hydrogen interstitial in low-density a-InGaZnO₄ with a density of 5.24 g cm⁻³, q = 0, H–Zn = 1.69 Å, H–In = 2.18 Å, nearest O at 2.27 Å from H / r2SCAN (remark: a learned potential made the glass) / Bader charge of H: -0.22 e
gas-phase reaction Rh(iPr-amd)(C2H4)2 → Rh(C2H4)2 + iPr-amd, iPr-amd: N,N'-diisopropylacetamidinato / PBE0-D3(BJ) (remark: not checked against measurements) / bond dissociation enthalpy at 298 K: 300.4 kJ/mol / reaction entropy at 298 K and 1 bar: 221 J/(mol K)
β-Si₃N₄, Fe(Si) defect, RTA at 300 K, q = -2, S = 4/2, n_def = 1×10²⁰ cm⁻³, without phonon–carrier scattering / r²SCAN + T-matrix and Boltzmann transport (remark: this method missed its lab check on dopants that give free carriers; the defect's scattering is probably a little low; leaves out scattering by the defect's spin or reorientation; may not be converged in the phonon mesh; this method makes the pure crystal's conductivity far too high) / phonon frequency (below which 50% of the heat is carried): 2.6 THz / phonon mean free path (below which 50% of the heat is carried): 380 nm
the aqueous cleavage of the Si-O bond of SiF-O at a corner of the cage Si4O6, whose other corners bear H (a cluster model of SiO2) by OH⁻, 3 further explicit waters, etchant at 1 mol/L, associative path / ωB97M-V/SMD//B3LYP-D4 (remark: this method missed its lab check) / Gibbs energy of the reactant complex relative to the separated reactants (25 °C): 37.3 kJ/mol / Gibbs energy of the first transition state relative to the separated reactants (Si-O forms and H transfer, 25 °C): 38.7 kJ/mol / Gibbs energy of the intermediate relative to the separated reactants (adduct, 25 °C): -70.0 kJ/mol / Gibbs energy of the second transition state relative to the separated reactants (Si-O breaks, 25 °C): -64.2 kJ/mol / Gibbs energy of the product complex relative to the separated reactants (25 °C): -124.7 kJ/mol
dissociation of adsorbed OSiO into adsorbed SiO and O on the Al/Ir-terminated IrAl(110) surface / RPBE//rev-vdW-DF2 (remark: not checked against measurements; a pose that displaces a surface atom is lower) / reaction energy (each species adsorbed separately): 0.78 eV
gaseous Sb2, name: diantimony / ωB97M-V//ωB97X-D3(BJ) / ground-state spin multiplicity: 1
Mo_1 on Au(100) / PBEsol (remark: the same calculation in r2SCAN+rVV10 missed its lab check on barriers; the adatom is metastable, as it's lower once it enters or rearranges the surface; functionals disagree on its spin) / hopping diffusion barrier in the easiest direction: 1.024 eV / barrier for exchange with a surface atom: 0.126 eV
B20 CoSi (space group P2₁3), Sc(Co) defect / RPBE (remark: not checked against measurements) / relaxation volume: 14.2 Å³ / slope of the formation energy with tensile biaxial strain in the (001) plane: -222 meV/% / slope of the formation energy with tensile strain under uniaxial stress along [100]: -79 meV/%
bare monoclinic HfO2(001), etch step SOCl2(g) → Cl (on 2 Hf) + SOCl (on 2 Hf and 1 O) (SOCl2 breaking its S-Cl bond), 1.06 nm² cell / r²SCAN+rVV10 (remark: the surface is metastable, as it has a lower form) / zero-point correction to the adsorption energy before reaction: 0.04 eV / zero-point correction to the reaction energy (from the separated reactants to the product): 0.07 eV
Si(111), with one H on each top Si atom, band of the symmetric Hf-Cl stretch of Cl bonded to Hf (one mode per cell) at the reacting site after the step Si-H* + HfCl4 → Si-HfCl3* + HCl, 1.2 nm² cell / r²SCAN+rVV10 (remark: the product may have lower forms) / harmonic wavenumber: 387 cm-1
VCl4 adsorbed on α-cristobalite SiO2(101) with 4.9 single silanols per nm², coverage 0.61 per nm², intact / ωB97M-V//r²SCAN+rVV10 (remark: the same calculation in r2SCAN+rVV10 missed its lab check) / adsorption energy (negative if bound): -0.66 eV
gas-phase reaction GeMe3(NMe2) → GeHMe3 + MeN=CH2 / transition-state theory on ωB97M-V//PBE0-D3(BJ) (remark: not checked against measurements) / log10 of the high-pressure rate constant in s⁻¹ (200 °C): -24.1 / log10 of the high-pressure rate constant in s⁻¹ (300 °C): -17.5 / log10 of the high-pressure rate constant in s⁻¹ (400 °C): -12.9